Calculated properties

formula, system, method, remark, result
P* on Al/Sc-terminated Al3Sc(111), -, RPBE//rev-vdW-DF2, the same calculation in rev-vdW-DF2 missed its lab check, formation energy (against PH3(g) and H2(g)) -0.92 eV
adsorbed SiH3SiH on Co/Si-terminated CoSi(100), -, RPBE//rev-vdW-DF2, the same calculation in rev-vdW-DF2 missed its lab check, formation energy (against SiH4(g) and H2(g)) -1.11 eV
"CH3C(CH2)NC(CH3)NC(CH2)CH2 on Ni-terminated δ-Ni2Si(100), indexed with b < a < c", -, optB88-vdW//rev-vdW-DF2, the same calculation in rev-vdW-DF2 missed its lab check, "formation energy (against CH4(g), NH3(g) and H2(g)) 6.80 eV"
fluorine incorporated in place of oxygen in an amorphous In-Zn-O network (In-to-Zn ratio of 1 to 2), "mean across sites, EF at CBM, reservoirs ½F2 and ½O2", HSE06 (relaxed in HSE06), "a learned potential made the glass; not checked against measurements; the sites that gave a value needn't be typical; some sites trap no further electrons; some of its traps are shallow in r2SCAN, and may ionise in a larger cell", formation energy (charge -1) 0.62 eV
F at an interstitial site in amorphous Ga-Zn oxide (Ga:Zn = 1:1 at. ratio), "site of a three-coordinate fluoride anion at charge -1, F bound to two Zn atoms at 1.97 and 2.43 Å and one Ga at 2.05 Å, Fermi energy at the conduction band edge, with respect to ½F2", DD-PBE0, a learned potential made the glass; not checked against measurements; one site in one model, formation energy (charge -1) -4.15 eV
CH2CH2CHCHCH ring adsorbed on N/Ti-terminated TiN(100), -, RPBE//rev-vdW-DF2, the same calculation in rev-vdW-DF2 missed its lab check, formation energy (against CH4(g) and H2(g)) 6.34 eV
CH3C(C)O on the (111) surface of nickel, -, r2SCAN+rVV10//rev-vdW-DF2, the same calculation in rev-vdW-DF2 missed its lab check, "formation energy (against CH4(g), H2O(g) and H2(g)) 3.59 eV"
O vacancy near the interface in Hf0.5Zr0.5O2/SiO2/Si(001), "3.7 Å into the amorphous Hf0.5Zr0.5O2 from interface 3, the second interface of SiO2 with Hf0.5Zr0.5O2, at a site bonded to 2 Hf + 1 Zr, Fermi level at the VBM of Si, against O2 molecules", HISS, one site in one model; a lower structure may be missing; not checked against measurements, formation energy (charge +2) 5.10 eV
"SiI2CH2CHCH2 on Si-terminated MnP-type RhSi(011), axes b < a < c", -, rev-vdW-DF2, "this method missed its lab check; some starts fell apart, so it may be short-lived", "formation energy (against CH4(g), SiH4(g), HI(g) and H2(g)) -0.85 eV"
NH2NH(ads) on Cl-precovered Rh(111) with an Cl areal density of 6.0 × 10^14 cm⁻², A = 1.01 nm², rev-vdW-DF2, this method missed its lab check on clean surfaces, formation energy (against NH3(g) and H2(g)) 0.72 eV; change in adsorption energy from the clean surface (positive if weaker) 0.27 eV
interstitial H near the interface of Si4O5N2 on Si(001), "0.4 Å into the Si from interface 2, bonded to 1 Si at charge +1, bonded to 1 Si at charge -1, Fermi level at the VBM of Si, against H2 molecules", DFT-r2SCAN, one site in one model; not checked against measurements, formation energy (charge +1) 0.32 eV; formation energy (charge 0) 0.82 eV; formation energy (charge -1) 1.61 eV
self-trapped holes (a peroxide at charge +2) in amorphous Ga-Zn oxide (Ga:Zn = 5:1), "on atoms within a few Å of an O site at the top of the valence band, originally bonded to Ga at 1.75 Å, Ga at 1.79 Å, Fermi level at the conduction band minimum, against the perfect film", HISS, "a learned potential made the glass; not checked against measurements, and a related check on crystals missed; a single hole may be bound too weakly; one site in one model", formation energy (charge +1) 3.15 eV
Ru(CH2CHCHCH2) on the (10-11) surface of ruthenium, -, rev-vdW-DF2, this method missed its lab check, "formation energy (against Ru(s), CH4(g) and H2(g)) 3.00 eV"
CoH adsorbed on Si-terminated CoSi2(111), -, r2SCAN+rVV10//rev-vdW-DF2, the same calculation in rev-vdW-DF2 missed its lab check, formation energy (against Co(s) and H2(g)) -0.39 eV
interstitial oxygen in amorphous indium gallium zinc oxide (In:Ga:Zn = 3:2:1), "site with a peroxide configuration at q = 0, one O bonded to two In (2.10, 2.12 Å), the other to Zn (2.18 Å) and In (2.21 Å), EF at the CBM, referenced to ½O2", DFT-HSE06, "a learned potential made the glass; not checked against measurements, and a related check on crystals missed; one site in one model", formation energy (charge 0) 0.83 eV; formation energy (charge -2) -0.82 eV
chlorine incorporated in place of oxygen in an amorphous Ga-Zn-O network (Ga-to-Zn ratio of 1 to 5), "O site, original bond lengths 1.82 Å (Ga) and 1.94, 2.07, 2.11 Å (Zn), Fermi energy at the CBM, relative to ½Cl2 and ½O2", DD-PBE0, a learned potential made the glass; not checked against measurements; one site in one model, formation energy (charge +1) 2.80 eV